First-principles data

Q: What does r²SCAN give for interstitial Li diffusion in Ta (tantalum) (space group P42/mnm) (remark: not checked against measurements)?
A: The highest saddle-point energy along the Li diffusion path relative to bulk Li is 3.82 eV.